Calculated properties

DFT-r2SCAN gives Ta2Ir (space group I4/mmm, No. 139) a density of 18.30 g/cm³, an average nearest-neighbour interatomic distance of 2.776 angstrom, an a-axis length of 3.265 angstrom, a cell length c of 9.432 angstrom and a ⟨d⟩ from the Ta site to its 14 NNs of 2.981 angstrom.
DFT-r2SCAN predicts that Mo2Ru3Ag2Rh (space group Amm2) has a density of 11.43 g/cm³, an average nearest-neighbour interatomic distance of 2.647 angstrom, an a-axis length of 4.403 angstrom, a b-axis lattice constant of 5.494 angstrom, a cell length c of 9.773 angstrom and a ⟨d⟩ from the Ag site to its 12 NNs of 2.773 angstrom.
DFT-r2SCAN gives Al2B2SbAs3 (space group Cm, No. 8) a density of 4.508 g/cm³, an average nearest-neighbour interatomic distance of 2.226 angstrom, an a-axis length of 13.97 angstrom, a b-axis lattice constant of 3.729 angstrom, a cell length c of 6.661 angstrom and a lattice angle β of the conventional cell of 116.4 °.
DFT-r2SCAN gives AlGaP2 (space group Pmn21, No. 31) a density of 3.070 g/cm³, an average nearest-neighbour interatomic distance of 2.349 angstrom, an a-axis length of 3.878 angstrom, a b-axis lattice constant of 6.655 angstrom, a cell length c of 6.649 angstrom and an Al–neighbour distance averaged over the 4 closest atoms of 2.368 angstrom.